- MgZn5SiO8 [Immm], in the unit cell of Zn5CdSiO8: DFT (r2SCAN) threshold energy for strong absorption (10 per micrometer) 4.007 eV, reflectance R at λ = 589 nm 11.34 %, RI at 589 nm 2.016, extinction coefficient κ (λ = 589 nm) 0.000, RI at 193 nm 1.989, extinction coefficient κ (λ = 193 nm) 0.707
- SiSe2 [Ibam], at a pressure of 4 GPa: TASK threshold energy for strong absorption (10 per micrometer) 4.088 eV, reflectance R at λ = 589 nm 17.28 %, RI at 589 nm 2.423, extinction coefficient κ (λ = 589 nm) 0.000, RI at 193 nm 2.830, extinction coefficient κ (λ = 193 nm) 1.328
- BaZrO3 [I4/mcm], +6.75% [100]/[001] shear strain: DD-r2SCANH threshold energy for strong absorption (10 per micrometer) 6.049 eV, reflectance R at λ = 589 nm 12.35 %, RI at 589 nm 2.084, extinction coefficient κ (λ = 589 nm) 0.000, RI at 193 nm 2.719, extinction coefficient κ (λ = 193 nm) 0.326
- ZnCu2SiTe3S [Pc]: TASK threshold energy for strong absorption (10 per micrometer) 2.602 eV, reflectance R at λ = 589 nm 26.73 %, RI at 589 nm 3.126, extinction coefficient κ (λ = 589 nm) 0.209, RI at 193 nm 2.168, extinction coefficient κ (λ = 193 nm) 2.091
- Bi2PbO5 [Cmc21], in the unit cell of Bi2GeO5: hybrid DFT (HSE06) threshold energy for strong absorption (10 per micrometer) 3.016 eV, reflectance R at λ = 589 nm 19.65 %, RI at 589 nm 2.593, extinction coefficient κ (λ = 589 nm) 0.006, RI at 193 nm 2.669, extinction coefficient κ (λ = 193 nm) 0.754
- Al2B6N5P3 [P3m1], -1% uniaxial strain along [1-100]: r2SCAN0 threshold energy for strong absorption (10 per micrometer) 5.076 eV, reflectance R at λ = 589 nm 17.81 %, RI at 589 nm 2.460, extinction coefficient κ (λ = 589 nm) 0.000, RI at 193 nm 3.095, extinction coefficient κ (λ = 193 nm) 0.520
- Al3B3N3SbP2 [P31m], +1.5% biaxial strain in the (0001) plane, other dimensions held: hybrid DFT (HSE06) threshold energy for strong absorption (10 per micrometer) 3.299 eV, reflectance R at λ = 589 nm 22.96 %, RI at 589 nm 2.840, extinction coefficient κ (λ = 589 nm) 0.041, RI at 193 nm 2.490, extinction coefficient κ (λ = 193 nm) 1.647
- KSc2NbO6 [R3]: DFT (PBEsol) threshold energy for strong absorption (10 per micrometer) 3.798 eV, reflectance R at λ = 589 nm 15.99 %, RI at 589 nm 2.333, extinction coefficient κ (λ = 589 nm) 0.000, RI at 193 nm 2.016, extinction coefficient κ (λ = 193 nm) 1.253
- MgAg2GeSe4 [Fmm2]: DFT (PBEsol) threshold energy for strong absorption (10 per micrometer) 1.430 eV, reflectance R at λ = 589 nm 24.34 %, RI at 589 nm 2.739, extinction coefficient κ (λ = 589 nm) 0.707, RI at 193 nm 2.044, extinction coefficient κ (λ = 193 nm) 1.957
- In3GaAl2As6 [Cm], +2.4% biaxial strain in the (001) plane: DFT (r2SCAN) threshold energy for strong absorption (10 per micrometer) 1.972 eV, reflectance R at λ = 589 nm 37.01 %, RI at 589 nm 3.994, extinction coefficient κ (λ = 589 nm) 0.651, RI at 193 nm 1.217, extinction coefficient κ (λ = 193 nm) 2.575
- AuCl3 [P21/c], +1.5% [001]/[010] shear strain: OFR2 threshold energy for strong absorption (10 per micrometer) 1.694 eV, reflectance R at λ = 589 nm 27.79 %, RI at 589 nm 2.404, extinction coefficient κ (λ = 589 nm) 1.315, RI at 193 nm 1.790, extinction coefficient κ (λ = 193 nm) 0.316
- rocksalt MgTe: DFT (PBEsol) threshold energy for strong absorption (10 per micrometer) 2.455 eV, reflectance R at λ = 589 nm 33.32 %, RI at 589 nm 3.730, extinction coefficient κ (λ = 589 nm) 0.006, RI at 193 nm 1.145, extinction coefficient κ (λ = 193 nm) 2.713